First-principles data

## tetragonal AlAu2Pd2 [I4/mmm, No. 139], Al-site Zn (Zn_Al), 1 in every 5 substituted
LDA results
density of states within about 0.4 eV of the Fermi energy: 0.296 states/eV per atom

## D03 Fe3Ga [Fm-3m], Sc substituting for Ga, 25% Sc
SOGGA results
density of states within about 0.4 eV of the Fermi energy: 0.941 states/eV per atom
spin polarisation near the Fermi level: -28.54 %
net spin magnetization integrated over the cell: 23.92 μ_B
highest spin moment of any atom: 2.400 μ_B

## trigonal NbTa4VC6 [P-3m1, No. 164]
r²SCAN results
density of states within about 0.4 eV of the Fermi energy: 0.352 states/eV per atom

## cubic PdPt6Mg [Fm-3m, No. 225]
r²SCAN results
density of states within about 0.4 eV of the Fermi energy: 0.943 states/eV per atom

## tetragonal Fe2YBSi [I4mm, No. 107], neutral Fe vacancy (V_Fe), 25 atoms per supercell
r2SCAN+rVV10 results
density of states within about 0.4 eV of the Fermi energy: 0.544 states/eV per atom
spin polarisation near the Fermi level: -10.60 %
net spin magnetization integrated over the cell: 16.75 μ_B
highest spin moment of any atom: 2.253 μ_B

## hexagonal SnPdU [P63/mmc, No. 194], neutral U vacancy (V_U), 36 atoms per supercell
GGA-PBEsol results
density of states within about 0.4 eV of the Fermi energy: 1.460 states/eV per atom
spin polarisation near the Fermi level: 46.89 %
net spin magnetization integrated over the cell: 28.23 μ_B
highest spin moment of any atom: 2.211 μ_B

## hexagonal Ni2YCaAs2 [P63/mmc, No. 194], Ni-site Zn (Zn_Ni), 1 in every 12 substituted
r2SCAN+rVV10 results
density of states within about 0.4 eV of the Fermi energy: 0.449 states/eV per atom

## triclinic Sn4Si4C3Ge5 [P1, No. 1]
GGA-PBEsol results
density of states within about 0.4 eV of the Fermi energy: 0.117 states/eV per atom